DFT results

Calculations on the reaction MeSH → CH3S* + H* (by C-H scission; MeSH = methanethiol) on clean Ru(0001) (simulation cell cross-section 1.01 nm²) with r2SCAN+rVV10 (remark: not checked against measurements) yield a ΔEr for forming the adsorbed products from the non-interacting reactants, with the surface annealed of -2.11 eV.
With optB88-vdW//rev-vdW-DF2, we obtain for the reaction Ru(acac)2* + H* → Ru(acac)* + Hacac* on Ru/Si-terminated CsCl-type RuSi(110) (Hacac: acetylacetone (enol), acac: acetylacetonate) (remark: this method puts whole depositions too far uphill) a reaction energy with each species adsorbed separately of 0.45 eV.
With HSE06-D3(BJ)//r2SCAN+rVV10, we obtain for the reaction [C2H3O2]* + Ru(C6H6)(chd) → [C2H3O2]Ru(C6H6)* + chd (Ru(C6H6)(chd) = (benzene)(1,3-cyclohexadiene)ruthenium) at a full inhibitor layer of acetic acid (bound by AcOH + OH* → C2H3O2* + H2O; 3.4 per nm²), less one molecule per cell, on amorphous SiO2 surface with an OH density of 4.1 nm⁻² (simulation cell cross-section 1.45 nm²) (remark: not checked against measurements; one patch of a glass that a learned potential made; other bonds change too; the slab has a lower form) a ΔE, separated reactants → separated products of 0.54 eV.
With rev-vdW-DF2//r2SCAN+rVV10, we obtain for the etch step *MoOF + *F → MoOF2(g) (the Mo is an adatom, and takes F from the terrace) on F-covered Mo(110) (3.6 F atoms per nm² on the terrace) (1.12 nm^2 surface supercell) (remark: not checked against measurements) a ΔE_rxn (to adsorbed products) of 0.69 eV and an E_rxn to the adsorbed product (lowest-energy configuration found) of 0.55 eV.
With rev-vdW-DF2, we obtain for the surface reaction CHOH_ads → COH_ads + H_ads on single-crystal W(110) (remark: not checked against measurements) a reaction energy with each species adsorbed separately of -0.87 eV.
With rev-vdW-DF2, we obtain for the dissociation of adsorbed SiH4 into adsorbed SiH3 and H on the Co/Si-terminated CoSi(100) surface (remark: not checked against measurements) a reaction energy with each species adsorbed separately of -0.36 eV.
Calculations on the reaction AlH(CH3)I* → Al(CH3)I* + H* on Al-terminated γ-TiAl(110) with RPBE//rev-vdW-DF2 (remark: this method puts whole depositions too far uphill) yield a reaction energy with each species adsorbed separately of -0.42 eV.
With r2SCAN+rVV10//rev-vdW-DF2, we obtain for the reaction Ni(tmeda)Cl* + AlH(CH3)2Cl* → NiH(tmeda)Cl* + Al(CH3)2Cl* on Al/Ni-terminated NiAl(110) (tmeda: tetramethylethylenediamine) (remark: this method puts whole depositions too far uphill) a reaction energy with each species adsorbed separately of -0.99 eV.
With optB88-vdW//r2SCAN+rVV10, we obtain for the reaction [C5H9O2]* + HfCl4 → Cl* + [C5H9O2]HfCl3* at a full inhibitor layer of pivalic acid (bound by tBuCOOH → C5H9O2* + ½ H2; 3.4 per nm²) on clean Cu(111) (simulation cell cross-section 1.48 nm²) (remark: not checked against measurements; a chelated product may be lower; a product has no bond to the surface, and might desorb) a ΔE_rxn (separated reactants → adsorbed products) of -0.86 eV.
Calculations on the reaction Al(CH3)(Cp)* → Al(Cp)* + CH3* on Al-terminated RuAl(100) with optB88-vdW//rev-vdW-DF2 (remark: this method puts whole depositions too far uphill) yield a reaction energy with each species adsorbed separately of 0.41 eV.
With rev-vdW-DF2 on r2SCAN+rVV10 geometries, we obtain for the reaction Si-Si + HF → Si-F + H-Si of one molecule with one Si-Si bond in Si44O66 model of amorphous SiOₓ with x = 1.5 (for one 2.32 Å bond taken as typical, between an attacked Si with 3 O and 1 Si nearest neighbours and a leaving Si with 2 O and 2 Si at 97°, 109° and 130° to the bond) (remark: the same calculation in r2SCAN+rVV10 missed its lab check on reaction energies; the glass is a bond-switching model) an overall reaction energy from the free gas molecule and guest-free glass to the product (negative if downhill) of -0.42 eV.
With r2SCAN+rVV10, we obtain for the etch step (*Si)2SiCl2 → the surface without it + SiCl2(g) (SiCl2 leaving; once the site has reacted with 1 HCl) on Si(111), with one Cl on each top Si atom (1.15 nm² cell) (remark: not checked against measurements; includes the strain of a crowded layer) a ΔE_rxn (to adsorbed products) of 1.79 eV.
With RPBE//rev-vdW-DF2, we obtain for CH3CHCH* → CH3CCH* + H* on the Mo/N-terminated β-Mo2N(001) surface (remark: not checked against measurements) a reaction energy with each species adsorbed separately of -0.06 eV.
Calculations on the dissociation of adsorbed Rh(C2H5)(PF3)2 into adsorbed Rh(C2H4)(PF3)2 and H on the Al/Rh-terminated RhAl(110) surface with rev-vdW-DF2 (remark: this method puts whole depositions too far uphill) yield a reaction energy with each species adsorbed separately of -0.34 eV.
Calculations on the reaction chain-C6* → 2 CCC* on Si-terminated NbSi2(10-12) (chain-C6: a chain of bare carbon atoms) with RPBE//rev-vdW-DF2 (remark: not checked against measurements; the surface itself rearranges) yield a reaction energy with each species adsorbed separately of -0.44 eV.
Calculations on dissociation of adsorbed CH3CH2CHC into CH3CHCHC* and H* on Al-terminated Al3Ti(110) with RPBE//rev-vdW-DF2 (remark: not checked against measurements) yield a reaction energy with each species adsorbed separately of 0.49 eV.